| Formula | Symmetry | Case | Method | Remark | Result |
|---|---|---|---|---|---|
| baddeleyite (ZrO₂) | - | iridium dopant on a zirconium site (Ir_Zr), net magnetization 3 μB (q = +2), 2 μB (q = +1) | DD-r²SCAN | the spin is unsure | (2+/+) level relative to the valence band maximum 1.41 eV; (2+/+) level's depth below the conduction band minimum 4.60 eV |
| monoclinic HfO₂(010) sandwiched between TiN(001) electrodes with an excess of 7.5 O atoms/nm² | - | Ti atom (bonded to 3 O at 1.85 to 2.17 Å, 3 N at 2.05 to 2.63 Å and 1 F at 2.47 Å; bonded to the added F; 0.9 Å outside the electrode's outer plane) at interstitial F (0.6 Å outside the electrode's outer plane) in a stack | r²SCAN ΔSCF | atoms' shifts narrowly missed their lab check; one small model of the interface; includes a wider rearrangement of the stack; atoms move off their sites | Ti 2p3/2 BE (vs. EF, calibrated to one measured line) 456.40 eV; Ti 2p XPS chemical shift from the mean line of the electrode interior in the defect-free stack 1.25 eV |
| bixbyite In₂O₃ | - | carbon–hydrogen complex (C_O–Hᵢ), charge 0, spin 1/2, about C1 symmetry, nucleus: C with 1 H at 1.10 Å and 4 In at 2.16 to 2.48 Å, part of the defect and with the most spin | r²SCAN on HSE06 geometries | this charge is never the stable one; in a test radical the isotropic part was over 25% off the all-electron value | ¹³C isotropic hyperfine parameter a_iso 121 MHz; dipolar part of the ¹³C hyperfine interaction, (A∥ − A_iso)/2 60.4 MHz |
| α-AlF₃ | #167 | carbon dopant on an aluminum site (C_Al) | hybrid DFT (HSE06) | a charge may not be stable; an unsure finite-size correction; the host's gap may be too narrow; this method missed its lab check | (4-/5-) level relative to the valence band maximum 10.46 eV; (4-/5-) level's depth below the conduction band minimum 0.08 eV |
| Al₄Sb₃As | #215 | germanium dopant on an aluminum site (Ge_Al), atomically ordered alloy | DD-RSH-CAM | a lower state may be missing; a further charge may be stable; this method missed its lab check | upper limit of the stable charge-state range 1 e |
| α-cristobalite SiO₂(101) surface with 4.9 single silanols/nm² | - | etch step (*O)SiF2(CH3) + HCl(g) → *OH + SiClF2(CH3)(g) (HCl breaking the last Si-O back bond), A_cell = 1.63 nm² | rev-vdW-DF2//r²SCAN+rVV10 | r2SCAN+rVV10 missed its lab check on barriers | E_act (adsorbed reactants → TS) 1.16 eV; transition-state energy minus the sum of the isolated reactant energies 0.84 eV; reverse barrier height measured from the adsorbed product state 0.74 eV; maximum energy increase from any state to any later state along the reaction path, counting desorption 1.16 eV |
| a-HfO₂ (6.7 OH/nm²) | - | O atom (in C9H21O3Ti; bonded to C and Ti, and to Hf of the surface) of the adsorbed product of the step O-H* + Ti(OiPr)4 → O-Ti(OiPr)3* + iPrOH, areal coverage of 0.84 per square nanometer | HSE06 ΔSCF on r²SCAN+rVV10 geometries | not checked against measurements; one small patch, and a learned potential made the glass; the product may have lower forms | core-electron binding-energy shift of O 1s relative to O bonded to C and Ti in Ti(OiPr)4 vapour -0.78 eV |
| diffusion of the pair of substitutional As and a vacancy on Si sites along the Σ19 (331)[1-10] symmetric tilt grain boundary in diamond-cubic Si | - | Q = 0 | hybrid DFT (HSE06) | not checked against measurements | diffusion barrier along [11̄0] 1.96 eV; diffusion barrier along [116̄] 2.46 eV; lowest-direction migration energy relative to bulk 0.79 eV; migration barrier in the easiest direction minus the bulk's, plus the segregation energy -0.29 eV |
| HfZrO4 | Pc | Sc on Hf's site next to Ta on Hf's site, polar orthorhombic phase, Hf and Zr in alternate (001) planes, charge 0 | DFT (r2SCAN) | such values missed their lab check | O 1s EB(defective) − EB(pristine), initial state only, 2-atom average for the highest-valued of 3 kinds of site at 2.9 Å from the defect centre 0.28 eV; defect-induced change in the 1s binding energy of one oxygen atom 3.2 Å from the center of the defect (initial-state model, relative to the perfect crystal) 0.13 eV; defect-induced change in the 1s binding energy of one oxygen atom 3.4 Å from the center of the defect (initial-state model, relative to the perfect crystal) -0.16 eV; defect-induced change in the 1s binding energy of one oxygen atom 3.5 Å from the center of the defect (initial-state model, relative to the perfect crystal) 0.00 eV; defect-induced change in the 1s binding energy of one oxygen atom 3.6 Å from the center of the defect (initial-state model, relative to the perfect crystal) 0.52 eV; defect-induced change in the 1s binding energy of one oxygen atom 3.8 Å from the center of the defect (initial-state model, relative to the perfect crystal) -0.18 eV |
| Ga₂O₃ with an amorphous structure | - | O atom (bonded to 3 Ga; 3.88 Å from the defect) at an O vacancy (charge 0; the missing O was bonded to 4 Ga; nearest metals Ga at 1.2 Å, Ga at 1.7 Å, Ga at 2.2 Å, Ga at 2.5 Å and Ga at 3.5 Å) | DFT (r2SCAN) | such values missed their lab check; a learned potential made the glass | ¹⁷O NMR quadrupolar coupling parameter C_Q 4.25 MHz; asymmetry ηQ of the quadrupole coupling tensor 0.61 |
| gas-phase reaction Nb(OH)Cl₄ + H₂O → Nb(OH)₂Cl₃ + HCl | - | - | PW6B95-D3(BJ)//ωB97X-D3(BJ) | the same calculation in ωB97M-V missed its lab check on activation energies | enthalpy of activation at 298 K (singlet pathway, from separated reactants) 7.5 kJ/mol |
| dissociation of adsorbed SiH₃CH₃ into SiH₂CH₃* and H* on the Ni/Si-terminated (111) surface of NiSi at a Cp precoverage of 1.9 nm⁻² | - | slab cell with a surface area of 1.54 nm² | harmonic transition-state theory on RPBE//rev-vdW-DF2 | an adsorbed state may be short-lived | 200 °C forward rate constant, log10(k/s⁻¹) 8.1; 300 °C forward rate constant, log10(k/s⁻¹) 8.5; 400 °C forward rate constant, log10(k/s⁻¹) 8.8 |
| Ti2N | P42/mnm | interstitial P, most stable site, P takes a site of N and pushes that atom out, P next to 6 Ti, host N displaced off the lattice sites, P taken from P2 gas | RPBE on rescaled r²SCAN geometries | not checked against measurements; the lowest interstitial has a host atom off its site, which may take a high barrier to reach; in the undisturbed crystal it would dissolve less, bind to vacancies more strongly and perhaps move faster | solution energy E_sol excluding zero-point energy 0.04 eV; dissolution energy with r2SCAN zero-point correction 0.10 eV |
| ScF3(100) at its fivefold site | - | ligand transfer F* + HI → I* + HF, which hands I to a top Sc atom (originally bonded to 5 F), 1.62 nm² cell | RPBE//r²SCAN+rVV10 | r2SCAN+rVV10 missed its lab check on barriers; a barrierless path may exist; a higher saddle may lie on the way; the saddle covers only a later part of the step; the saddle may be that of another motion | barrier height measured from the initial state of the reaction path 0.69 eV; relative energy of the transition state, with the separated reactants as zero 0.51 eV |
| ZnF₂(110) surface | - | reaction Zn(NMe3)2* + 2 F* → Zn vacancy + ZnF2(NMe3)2(g) at a top Zn atom (originally bonded to 5 F), 1.65 nm² slab cell | rev-vdW-DF2//r²SCAN+rVV10 | not checked against measurements; a state may be metastable | desorption energy (E_des) of the etch product 2.56 eV |
| Al₂O₃ on In₀.₅Ga₀.₅As(001) with As termination | - | As atom (bonded to 1 Ga at 2.42 Å, 1 Al at 2.57 Å and 1 In at 2.69 Å; 4.2 Å from the defect's centre; 0.6 Å into the In0.5Ga0.5As from the interface) at an As dangling bond (backed by one As, one Ga and one In) with O in place of the As (charge -2; 1.6 Å into the In0.5Ga0.5As from the interface) in a stack | PBEsol ΔSCF on HSE06 geometries | atoms' shifts narrowly missed their lab check; one small model of the interface; the alloy is an ordered stand-in; includes a wider rearrangement of the stack | As 3d core-level shift relative to the same atom in the defect-free structure -0.97 eV; As 3d core-level shift in the initial-state approximation, with respect to the same atom in the absence of the defect -1.02 eV; final-state contribution to the As 3d core-level shift relative to the same atom without the defect 0.05 eV |